Calculated properties

Task: estimate the rev-vdW-DF2//r2SCAN+rVV10 result for the reaction SnCl2(g) → SnCl2* (addition to dangling bonds; the Sn atom bridges the two sites) at neighbouring atoms of two dimers in one row (bare Ge and bare Ge) on clean Ge(001)-2×1 (2.56 nm² cell) (remark: r2SCAN+rVV10 missed its lab check on barriers; a barrierless path may exist; a lower path may exist; the saddle may be that of another motion).
Answer: energy barrier measured from the adsorbed state 0.49 eV and ΔETS with reactants at infinite separation as reference -1.32 eV

Task: estimate the HSE06-D3(BJ)//r2SCAN+rVV10 result for the reaction O-H* + Co(iPr-amd)2 → O-Co(iPr-amd)* + HiPr-amd (first ligand exchange; iPr-amd = N,N'-diisopropylacetamidinato) on α-cristobalite SiO2(101) with 4.9 single Si-OH groups per nm² (1.63 nm² surface cell) (remark: r2SCAN+rVV10 missed its lab check on barriers; a spin crossing wasn't calculated; its electronic state is in doubt).
Answer: energy barrier measured from the adsorbed state -0.07 eV

Task: estimate the RPBE//r2SCAN+rVV10 result for the etch step (*N)2(*NH)SiCl + Cl2(g) → (*N)(*NH)SiCl2 + *NCl (Cl2 breaking the Si-N back bond (to *N)) on (0001) face of beta-Si3N4 carrying 6.0 NH2 and 6.0 NH groups per square nanometer (1.50 nm² surface cell) (remark: r2SCAN+rVV10 missed its lab check on barriers; a lower path may exist).
Answer: activation energy Ea with respect to the adsorbed reactant state 4.01 eV, saddle-point energy relative to the separated-reactant asymptote 3.90 eV, reverse activation barrier measured from an intermediate state 0.37 eV and overall barrier height (largest energy of any state relative to any preceding state) 4.05 eV